Computed values

When a Zn atom (with a share of the trapped electrons; neighbours O at 2.00, 2.01 and 2.03 Å; nearest metal Zn at 2.58 Å; 3.85 Å from the defect) at interstitial H (charge -1; as a hydroxyl; nearest metals Zn at 2.5 Å, In at 2.5 Å, Zn at 2.6 Å, Zn at 2.6 Å and In at 2.7 Å) in amorphous In-Ga-Zn-O (In:Ga:Zn = 1:1:4) is calculated with HSE06 ΔSCF on r2SCAN geometries (remark: not checked against measurements; a learned potential made the glass; it may ionize in a larger cell; metals trap two of the electrons, and in HSE06 such forms are almost never as stable as charge +1; includes a lasting rearrangement of the glass; without the cell's charged background, about 0.2 eV higher per unit of positive charge), the core-level Zn 2p binding-energy shift (relative to its element's mean in the defect-free film) is -0.30 eV.

When a Zn atom (neighbours O at 1.95, 2.00 and 2.05 Å; H at 1.69 Å; nearest metal Zn at 2.93 Å; 1.69 Å from the defect) at interstitial H (charge -1; as H on metal; nearest metals Zn at 1.7 Å, In at 1.9 Å, Zn at 2.6 Å, Zn at 2.8 Å and Zn at 3.2 Å) in amorphous In-Zn mixed oxide with a molar In-to-Zn ratio of 1:3 is calculated with HSE06 ΔSCF on r2SCAN geometries (remark: not checked against measurements; a learned potential made the glass; usually not the lowest form at this charge; without the cell's charged background, about 0.2 eV higher per unit of positive charge), the core-level Zn 2p binding-energy shift (relative to its element's mean in the defect-free film) is -0.08 eV.

When a Zn atom (neighbours O at 2.09, 2.11, 2.11 and 2.28 Å; H at 1.61 Å; nearest metal Zn at 2.75 Å; 1.61 Å from the defect) at interstitial H (charge -1; as H on metal; nearest metals Zn at 1.6 Å, Zn at 1.8 Å, In at 2.7 Å, In at 2.7 Å and Zn at 3.2 Å) in amorphous form of InGaZnO4 is calculated with r2SCAN ΔSCF (remark: not checked against measurements; a learned potential made the glass; usually not the lowest form at this charge; includes a lasting rearrangement of the glass; without the cell's charged background, about 0.2 eV higher per unit of positive charge), the core-level Zn 2p binding-energy shift (relative to its element's mean in the defect-free film) is 0.13 eV.

We ran LAK ΔSCF on r2SCAN geometries on a Zn atom (neighbours O at 1.87, 1.92, 2.00 and 2.02 Å; nearest metal Zn at 2.86 Å; 2.52 Å from the defect) at interstitial H (charge +1; as a hydroxyl; nearest metals Zn at 2.5 Å, In at 2.5 Å, Zn at 2.7 Å, In at 2.8 Å and Ga at 3.5 Å) in amorphous In-Ga-Zn-O (In:Ga:Zn = 3:1:2) (remark: not checked against measurements; a learned potential made the glass; includes a lasting rearrangement of the glass; without the cell's charged background, about 0.2 eV higher per unit of positive charge) and found that its core-level Zn 2p binding-energy shift (relative to its element's mean in the defect-free film) is 0.46 eV.

When a Zn atom (neighbours O at 1.90, 1.95, 1.95 and 2.06 Å; nearest metal In at 2.99 Å) in amorphous In-Ga-Zn-O (In:Ga:Zn = 5:1:3) (quenched, defect-free, sample ID 3) is calculated with LAK ΔSCF on r2SCAN geometries (remark: not checked against measurements; a learned potential made the glass), the core-level Zn 2p binding-energy shift (relative to its element's mean in the defect-free film) is -0.14 eV.

We ran HSE06 ΔSCF on r2SCAN geometries on the nearest metal to an H on metal at interstitial H (charge -1) in amorphous In-Zn mixed oxide with a molar In-to-Zn ratio of 2:1 (remark: not checked against measurements; a learned potential made the glass; without the cell's charged background, about 0.2 eV higher per unit of positive charge; most sites probably have a lower form) and found that its core-level Zn 2p binding-energy shift (relative to its element's mean in the defect-free film, mean over 4 sites where that is Zn) is -0.07 eV, its core-level Zn 2p binding-energy shift (relative to its element's mean in the defect-free film, lowest of 4 sites where that is Zn) is -0.31 eV and its core-level Zn 2p binding-energy shift (relative to its element's mean in the defect-free film, highest of 4 sites where that is Zn) is 0.16 eV.

When a Zn atom (neighbours O at 1.89, 1.90, 1.98 and 2.37 Å; nearest metal Zn at 2.81 Å; 2.37 Å from the defect) at interstitial H (charge +1; as a hydroxyl; nearest metals Zn at 2.4 Å, Zn at 2.6 Å, In at 2.6 Å, In at 2.8 Å and In at 3.0 Å) in amorphous In-Zn oxide (In:Zn = 1:1) is calculated with HSE06 ΔSCF on r2SCAN geometries (remark: not checked against measurements; a learned potential made the glass; without the cell's charged background, about 0.2 eV higher per unit of positive charge), the core-level Zn 2p binding-energy shift (relative to its element's mean in the defect-free film) is 0.54 eV.

When a Zn atom (with a share of the trapped electrons; neighbours O at 2.04, 2.04 and 2.07 Å; nearest metal Zn at 2.43 Å; 3.61 Å from the defect) at interstitial H (charge -1; as a hydroxyl; nearest metals Zn at 2.3 Å, Zn at 2.4 Å, Zn at 2.5 Å, In at 2.5 Å and Zn at 2.7 Å) in amorphous In-Ga-Zn oxide (In:Ga:Zn = 2:1:3) is calculated with r2SCAN ΔSCF (remark: not checked against measurements; a learned potential made the glass; it may ionize in a larger cell; metals trap two of the electrons, and in HSE06 such forms are almost never as stable as charge +1; includes a lasting rearrangement of the glass; without the cell's charged background, about 0.2 eV higher per unit of positive charge), the core-level Zn 2p binding-energy shift (relative to its element's mean in the defect-free film) is -0.40 eV.

We ran LAK ΔSCF on r2SCAN geometries on a Zn atom (with a share of the trapped electrons; neighbours O at 1.95 and 1.96 Å; H at 2.00 Å; nearest metal Zn at 2.46 Å; 1.44 Å from the defect) at an O vacancy holding one H (charge -1; as H on metal; the missing O was bonded to 4 Zn; nearest metals Zn at 1.4 Å, Zn at 1.6 Å, Zn at 1.8 Å, Zn at 2.2 Å and Zn at 3.6 Å) in amorphous Ga-Zn mixed oxide with a molar Ga-to-Zn ratio of 1:5 (remark: not checked against measurements; a learned potential made the glass; metals trap two of the electrons, and in HSE06 such forms are almost never as stable as charge +1; without the cell's charged background, about 0.2 eV higher per unit of positive charge) and found that its core-level Zn 2p binding-energy shift (relative to its element's mean in the defect-free film) is 0.23 eV.

When the nearest metal to an H on metal at interstitial H (charge -1) in amorphous In-Zn mixed oxide with a molar In-to-Zn ratio of 1:2 is calculated with LAK ΔSCF on r2SCAN geometries (remark: not checked against measurements; a learned potential made the glass; without the cell's charged background, about 0.2 eV higher per unit of positive charge; some sites may ionize in a larger cell; some sites aren't minima in HSE06; some sites include a lasting rearrangement of the glass; most sites probably have a lower form), the core-level Zn 2p binding-energy shift (relative to its element's mean in the defect-free film, mean over 7 sites where that is Zn) is 0.03 eV, the core-level Zn 2p binding-energy shift (relative to its element's mean in the defect-free film, lowest of 7 sites where that is Zn) is -0.43 eV and the core-level Zn 2p binding-energy shift (relative to its element's mean in the defect-free film, highest of 7 sites where that is Zn) is 0.27 eV.

We ran r2SCAN ΔSCF on a Zn atom (neighbours O at 1.93, 1.95 and 1.97 Å; H at 1.71 Å; nearest metal Zn at 2.77 Å; 1.71 Å from the defect) at interstitial H (charge -1; as H on metal; nearest metals Zn at 1.7 Å, Zn at 1.7 Å, In at 2.7 Å, In at 3.2 Å and Zn at 3.4 Å) in amorphous In-Ga-Zn-O (In:Ga:Zn = 2:1:2) (remark: not checked against measurements; a learned potential made the glass; usually not the lowest form at this charge; without the cell's charged background, about 0.2 eV higher per unit of positive charge) and found that its core-level Zn 2p binding-energy shift (relative to its element's mean in the defect-free film) is -0.72 eV.

We ran HSE06 ΔSCF on r2SCAN geometries on the nearest metal to an H on metal at an O vacancy holding one H (charge +1) in amorphous In-Ga-Zn oxide (In:Ga:Zn = 5:1:6) (remark: not checked against measurements; a learned potential made the glass; without the cell's charged background, about 0.2 eV higher per unit of positive charge; some sites include a lasting rearrangement of the glass) and found that its core-level Zn 2p binding-energy shift (relative to its element's mean in the defect-free film, mean over 4 sites where that is Zn) is 0.22 eV, its core-level Zn 2p binding-energy shift (relative to its element's mean in the defect-free film, lowest of 4 sites where that is Zn) is 0.05 eV and its core-level Zn 2p binding-energy shift (relative to its element's mean in the defect-free film, highest of 4 sites where that is Zn) is 0.37 eV.

We ran r2SCAN ΔSCF on a Zn atom (neighbours O at 1.88, 2.01 and 2.14 Å; H at 1.61 Å; nearest metal In at 3.27 Å; 1.61 Å from the defect) at interstitial H (charge -1; as H on metal; nearest metals Zn at 1.6 Å, In at 2.1 Å, Ga at 2.7 Å, In at 2.8 Å and In at 3.3 Å) in amorphous In-Ga-Zn-O (In:Ga:Zn = 2:2:1) (remark: not checked against measurements; a learned potential made the glass; usually not the lowest form at this charge; includes a lasting rearrangement of the glass; without the cell's charged background, about 0.2 eV higher per unit of positive charge) and found that its core-level Zn 2p binding-energy shift (relative to its element's mean in the defect-free film) is -0.14 eV.

We ran HSE06 ΔSCF on a Zn atom (bonded to 3 O at 1.97 to 2.09 Å and 1 C at 2.04 Å; bonded to the added C; 3.8 Å into the amorphous InGaZn4O7 from the interface) at C on O's site with added H (charge 0; spin moment 1 μB; 1.4 Å into the amorphous InGaZn4O7 from the interface) in a stack of a-Al2O3-coated a-InGaZn4O7 (remark: atoms' shifts narrowly missed their lab check; one small model of the interface; the mean of any spin-split line; includes a wider rearrangement of the stack; a lower structure may be missing) and found that its core-level Zn 2p binding-energy shift (relative to the mean line inside the amorphous InGaZn4O7 without the defect) is -0.19 eV.

When a Zn atom (bonded to 3 O at 1.90 to 1.98 Å and 1 F at 1.99 Å; bonded to the added F; 1.4 Å into the amorphous In3GaZn2O8 from the interface) at an O vacancy with added F (charge +1; 0.6 Å into the amorphous In3GaZn2O8 from the interface) in a stack of a-HfO2-coated a-In3GaZn2O8 is calculated with r2SCAN ΔSCF on HSE06 geometries (remark: atoms' shifts narrowly missed their lab check; one small model of the interface; includes a wider rearrangement of the stack), the core-level Zn 2p binding-energy shift (relative to the same atom without the defect) is 0.70 eV.

We ran r2SCAN ΔSCF on a Zn atom (neighbours O at 1.94, 1.94 and 1.98 Å; H at 1.62 Å; nearest metal Zn at 2.88 Å; 1.62 Å from the defect) at interstitial H (charge -1; as H on metal; nearest metals Zn at 1.6 Å, Ga at 1.9 Å, Zn at 2.3 Å, Ga at 2.8 Å and Ga at 3.0 Å) in amorphous In-Ga-Zn-O (In:Ga:Zn = 2:3:1) (remark: not checked against measurements; a learned potential made the glass; usually not the lowest form at this charge; without the cell's charged background, about 0.2 eV higher per unit of positive charge) and found that its core-level Zn 2p binding-energy shift (relative to its element's mean in the defect-free film) is -0.07 eV.